First-principles data

(101) surface of α-cristobalite SiO₂ with 4.9 NH₂ groups per nm², band of the Si-N stretch of NH2 bonded to Si (mixed with the motion of the slab's own bonds; 7 modes per cell) at the reacting site before the step N-H* + HfCl4 → N-HfCl3* + HCl, in-plane cell area of 1.6 nm²
functional: r²SCAN+rVV10
remark: such values missed their lab check in r2SCAN+rVV10; one of several forms of this termination
minimum harmonic wavenumber among the band's modes: 871 cm⁻¹
harmonic wavenumber of the highest mode in the band: 906 cm⁻¹
harmonic wavenumber for polarization perpendicular to the surface: 906 cm⁻¹
harmonic wavenumber ν̃ probed by an in-plane electric field: 895 cm⁻¹

H-passivated Si(001)-2×1, band of the bend of SiH bonded to three Si (2 modes per cell) at the reacting site before the step H* + H* → H2(g) (at neighbouring atoms of two dimers in one row (Si-H and Sn-H)), in-plane cell area of 2.4 nm²
functional: r²SCAN+rVV10
minimum harmonic wavenumber among the band's modes: 613 cm⁻¹
harmonic wavenumber of the highest mode in the band: 627 cm⁻¹

(0001)-oriented β-Si₃N₄ with 6.0 NH₂ and 6.0 NH surface species per nm², band of the Si-N stretch of NH2 bonded to Hf and Si (4 modes per cell) at the reacting site before the step N-HfCl(NH2)2* + NH3 → N-Hf(NH2)3* + HCl (earlier: HfCl4 binds at N-H and loses Cl as HCl, then NH3 replaces the grafted group's Cl with NH2, releasing HCl (twice)), in-plane cell area of 1.5 nm²
functional: r²SCAN+rVV10
remark: such values missed their lab check in r2SCAN+rVV10; less sure, as it couples to atoms that were held
minimum harmonic wavenumber among the band's modes: 770 cm⁻¹
harmonic wavenumber of the highest mode in the band: 839 cm⁻¹
harmonic wavenumber for polarization perpendicular to the surface: 816 cm⁻¹
harmonic wavenumber ν̃ probed by an in-plane electric field: 806 cm⁻¹